Calculated properties

CCCHC(CF2)O* → CCCHC(CF)O* + F* on θ-CuAl2(101) (Al/Cu-terminated) by rev-vdW-DF2 => transition-state C–F bond length for the bond being broken 1.73 angstrom, rigid-slab imaginary frequency at the first-order saddle point, given as a positive number 139 cm-1, net atomic Bader charges summed over the adsorbate in the transition state -4.20 e, change in forward activation energy on including zero-point energy -0.08 eV